crystal  symmetry  case  functional  remark  result
Sr6Au9Ag3Al11Cd  P2, No. 3  -  r2SCAN  -  lattice parameter along the a axis 6.337 Å; b 10.72 Å; cell parameter along the c axis 10.05 Å
NiCu5Al6 (010) surface  Cmmm, No. 65  film 12.3 angstroms in thickness  HSE12s  doubtful: the k-mesh, or the interpolation on it, may be too coarse  work function φ 4.59 eV
In3GaAl2As6  Cm, No. 8  point defect Pb_In (site 2 of 3), 1/9 substitution  PET-OMAD-S (machine-learned potential)  -  ΔE_sub 1.07 eV
TaNb3Au2  Imma, No. 74  -  HSE06  -  density of states N(E) averaged over approximately EF ± 0.4 eV 0.562 states/eV per atom; mixing enthalpy with respect to P4/nmm Nb2Au and P4/nmm Ta2Au -2.740 meV atom⁻¹